Simulation summary

compound; symmetry; system; functional; theoretical electronic band gap [eV]; lab value
MgZnO2; P4/mmm; -; DFT-LDA; 1.6; Mg0.5Zn0.5O (alloy): band gap 4.5 eV (film)
MgZnI4; P2/m; 2D slab, 1-layer-thick film; HSE06@PBE; 2.9; -
W2S3Se; P3m1; -; PBE+D3(BJ); 0.8; -
W2MoSi6; C222; -; HSEsol; 0.3; -
HfZrC2; Pmmn; (010)-oriented surface, film thickness 9.3 Å; GGA-PBE; 0.0; -
lonsdaleite (carbon); P63/mmc; -; HSE06@PBE; 4.4; C (diamond, Fd-3m): band gap 5.4 eV (300 K)
MgO; -; (001) film, about 8 Å thick, with Zn for the outermost Mg; DFT-LDA; 1.5; -
Hf6Co3NiSi6; Cm; -; optB88-vdW; 0.0; -
La4Y2O9; C2/m; (100)-oriented surface, film thickness 13.5 Å; DFT-LDA; 1.6; -
AgCuAl; -; (100) film, about 8 Å thick, with Pt for the outermost Ag; GGA-PBE; 0.0; -
ScTaO4; Pc; -; GW (G0W0@PBE); 4.5; -
Si12C10SnGe; Amm2; -; GGA-PBE; 0.0; -
c-boron phosphide; -; -; HSE06@PBE; 2.0; band gap 2.0 eV (298 K)
titanium nitride; -; thin (110)-oriented layer, thickness ≈ 8 Å, Hf substituted for the outermost Ti; GGA-PBE; 0.0; -
NaBiTe2; R-3m; (11-20)-oriented surface, film thickness 9.0 Å; HSE06@PBE; 1.8; -
Al5P4As; I-4; (100)-oriented surface, film thickness 8.8 Å; revPBE; 0.6; -